According to r2SCAN meta-GGA, Cm3CoAl3Ge2 in P-62m has an Al 3p orbital occupancy per atom of 2.0, an Al 3p-band center vs. EF (occupied states) of -3.27 eV, a Ge 4s orbital occupancy per atom of 1.2, a Ge 4s-band center vs. EF (occupied states) of -8.90 eV, a Ge 4p orbital occupancy per atom of 2.8 and a Ge 4p-band center vs. EF (occupied states) of -2.80 eV. According to r2SCAN meta-GGA, CuAu4Zn3 in I4/mmm has a position of the reflectivity dip of 480 nm and a reflectivity at the dip wavelength of 52 %. At the r2SCAN+rVV10 level, Pt2Te3 in R-3c shows an interband imaginary permittivity ε″ at 0.5 eV of 90, an interband imaginary permittivity ε″ at 0.75 eV of 51, an interband imaginary permittivity ε″ at 1 eV of 32, an interband imaginary permittivity ε″ at 1.25 eV of 21, an interband imaginary permittivity ε″ at 1.5 eV of 21 and an interband imaginary permittivity ε″ at 2 eV of 16. According to r2SCAN meta-GGA, La2Ir3Si5 in Ibam has a La 5d orbital occupancy per atom of 2.4, a La 5d-band center vs. EF (occupied states) of -3.09 eV, a La 4f orbital occupancy per atom of 0.2, a La 4f-band center vs. EF (occupied states) of -2.22 eV, an Ir 5d orbital occupancy per atom of 8.0 and an Ir 5d-band center vs. EF (occupied states) of -3.39 eV. According to r2SCAN+U, SrCaMnGaO5 in C2 has a me* (DOS) of 1.6 m_e, a Nc at 300 K of 5.1e+19 cm^-3, a ΔE to next CB (same spin) of 2.09 eV, an absolute energy difference between the majority- and minority-spin conduction band edges of 0.00 eV, an effective mass of holes of 3.1 m_e and a hole density-of-states effective mass of 2.4 m_e. At the r2SCAN meta-GGA level, HfNbMo in Amm2 shows a (ρλ)_max (worst transport axis) of 37.2 ×10⁻¹⁶ Ω m². According to r2SCAN shifted to the HSE06 gap, Sr2InGaO5 in Cmc21 has a zero-frequency electronic refractive index of 1.91, an optical permittivity ε_opt of 3.64, a 589 nm refractive index of 1.94, a long-wavelength Δn of 0.046, a birefringence at 589 nm of 0.048 and an Abbe number (νd) of 33. According to HSE06 hybrid DFT, YbThSi2O7 in C2 has a calculated band-gap energy of 1.79 eV. According to r2SCAN meta-GGA, the 99Ru Mössbauer spectrum of V4FeRu3 in Pmmm has a mean IS (vs. metallic Ru) of 0.14 mm/s. According to r2SCAN meta-GGA, Mg3PtN in Pm-3m has a σ_abs/V for a small spherical nanoparticle in water at λ = 400–700 nm of 15 μm²/μm³ and a σ_abs/V for a small spherical nanoparticle in water at λ = 700–1350 nm of 14 μm²/μm³. At the r2SCAN+U level, SrAlCr2O8 in Cm shows a dNN(Cr–O) of 1.63 Å, a dNN(Al–O) of 1.87 Å and a dNN(Sr–O) of 2.61 Å. At the r2SCAN meta-GGA level, BaMoFeP2 in I-4m2 shows an E_f of -0.80 eV/atom. According to r2SCAN meta-GGA, Ca7HfN6 in Ibam has an electric field gradient Vzz at Hf of 25.1 ×10²¹ V/m², an EFG asymmetry parameter η at the Hf site of 0.06, a modulus of the hafnium nuclear quadrupole coupling e²Qq/h of 2042 MHz and a highest-frequency Hf NQR line of 437 MHz. According to r2SCAN+rVV10, Rb2PdCl3F in Amm2 has a me* (DOS) of 2.0 m_e, a Nc at 300 K of 6.9e+19 cm^-3, a splitting between the lowest and second-lowest conduction bands of 3.80 eV, an effective mass of holes of 3.7 m_e, a hole density-of-states effective mass of 11 m_e and an effective density of states for holes at T = 300 K of 9e+20 cm^-3. At the r2SCAN+rVV10 level, La8As3Se4S in R-3m shows a dNN(La–S) of 2.99 Å, a dNN(La–As) of 3.01 Å and a dNN(La–Se) of 3.08 Å. According to r2SCAN meta-GGA, Na3Pb2US6 in C2/m has a mean atomic volume of 24.4 Å3/atom.